DFT results

At the r2SCAN meta-GGA level, PdRhTeO6 in P-31c shows a nearest-neighbour Te–O distance of 1.95 Å, a nearest-neighbour Rh–O distance of 2.00 Å and a nearest-neighbour Pd–O distance of 2.16 Å.
According to r2SCAN meta-GGA, Al4Sc2Ba6O15 in P2/c, no. 13 has a nearest-neighbour Al–O distance of 1.72 Å, a nearest-neighbour Sc–O distance of 2.09 Å and a nearest-neighbour Ba–O distance of 2.50 Å.
According to r2SCAN+rVV10, C7H7Cl2N in P2_1/c, no. 14 has a nearest-neighbour C–H distance of 1.08 Å, a nearest-neighbour C–N distance of 1.34 Å and a nearest-neighbour C–Cl distance of 1.82 Å.
At the r2SCAN+rVV10 level, InSrP in P4/nmm, no. 129 shows a nearest-neighbour In–P distance of 2.45 Å and a nearest-neighbour Sr–P distance of 3.06 Å.
At the r2SCAN+U level, CuAtO4H in Pnma, no. 62 shows a nearest-neighbour O–H distance of 0.99 Å, a nearest-neighbour At–O distance of 1.93 Å and a nearest-neighbour Cu–O distance of 1.95 Å.
At the r2SCAN meta-GGA level, InTl2K3O6 in C2/m, no. 12 shows a nearest-neighbour In–O distance of 2.23 Å, a nearest-neighbour Tl–O distance of 2.32 Å and a nearest-neighbour K–O distance of 2.69 Å.
According to r2SCAN meta-GGA, Al2CuPd6 in Fmmm, no. 69 has a nearest-neighbour Pd–Al distance of 2.52 Å and a nearest-neighbour Pd–Cu distance of 2.58 Å.
At the r2SCAN meta-GGA level, Ta3C in Pmmn, no. 59 shows a nearest-neighbour Ta–C distance of 2.12 Å.
At the r2SCAN meta-GGA level, Mg4Pt2Zn in R-3m shows a nearest-neighbour Mg–Pt distance of 2.63 Å and a nearest-neighbour Mg–Zn distance of 2.78 Å.
According to r2SCAN+rVV10, Ba2PtSe in R-3m has a nearest-neighbour Ba–Pt distance of 3.21 Å and a nearest-neighbour Ba–Se distance of 3.27 Å.
According to r2SCAN meta-GGA, Cs3AgSe2O8 in P-3m1, no. 164 has a nearest-neighbour Se–O distance of 1.63 Å, a nearest-neighbour Ag–O distance of 2.53 Å and a nearest-neighbour Cs–O distance of 2.95 Å.
At the r2SCAN meta-GGA level, RhLaSe in P3m1, no. 156 shows a nearest-neighbour Rh–Se distance of 2.52 Å and a nearest-neighbour La–Rh distance of 3.13 Å.
At the r2SCAN meta-GGA level, Ga5Pd2La in Immm, no. 71 shows a nearest-neighbour Pd–Ga distance of 2.40 Å and a nearest-neighbour La–Pd distance of 3.33 Å.
According to r2SCAN meta-GGA, YAs3O9 in Cc, no. 9 has a nearest-neighbour As–O distance of 1.63 Å and a nearest-neighbour Y–O distance of 2.24 Å.
According to r2SCAN meta-GGA, HfRhSi2 in Pnma has a nearest-neighbour Rh–Si distance of 2.39 Å, a dNN(Si–Si) of 2.43 Å and a nearest-neighbour Hf–Si distance of 2.74 Å.
According to r2SCAN+U, Pu3RbF10 in C2/m, no. 12 has a nearest-neighbour Pu–F distance of 2.29 Å and a nearest-neighbour Rb–F distance of 2.88 Å.
At the r2SCAN meta-GGA level, VTiCP in P6_3mc, no. 186 shows a nearest-neighbour V–C distance of 2.10 Å, a nearest-neighbour Ti–C distance of 2.13 Å and a nearest-neighbour V–P distance of 2.40 Å.
According to r2SCAN+rVV10, AuCsAsS3 in C2/m, no. 12 has a nearest-neighbour As–S distance of 2.10 Å, a nearest-neighbour Au–S distance of 2.29 Å and a nearest-neighbour Cs–S distance of 3.61 Å.
According to r2SCAN+U, CoSc2IrO8 in Cmmm has a nearest-neighbour Co–O distance of 1.82 Å, a nearest-neighbour Ir–O distance of 1.88 Å and a nearest-neighbour Sc–O distance of 2.06 Å.
At the r2SCAN+U level, CsLuFeO3 in Cmcm shows a nearest-neighbour Fe–O distance of 1.96 Å, a nearest-neighbour Lu–O distance of 2.26 Å and a nearest-neighbour Cs–O distance of 3.14 Å.
According to r2SCAN meta-GGA, AlRhNb in P6_3/mmc, no. 194 has a nearest-neighbour Rh–Al distance of 2.59 Å and a dNN(Nb–Nb) of 2.61 Å.
At the r2SCAN+U level, TiMnGeO6 in P4_2nm, no. 102 shows a nearest-neighbour Ge–O distance of 1.88 Å, a nearest-neighbour Mn–O distance of 1.89 Å and a nearest-neighbour Ti–O distance of 1.92 Å.
According to r2SCAN meta-GGA, In2RhBa8 in C2/m, no. 12 has a nearest-neighbour Ba–Rh distance of 3.04 Å and a nearest-neighbour Ba–In distance of 3.60 Å.
At the r2SCAN meta-GGA level, ThGe in Fm-3m shows a nearest-neighbour Th–Ge distance of 3.05 Å.